Calculated properties

According to ωB97X-D3(BJ), gaseous AsMe2(NHtBu)⁺ (doublet, cation of: (tert-butylamino)dimethylarsine) has a maximum Hirshfeld spin on an individual methyl ligand of 0.10 and a Hirshfeld spin population of the NHtBu ligand of 0.39.